iron niobium vanadium oxide FeNbVO6 (P1) by DFT (PBEsol) -> volume 11.6 Å³ per atom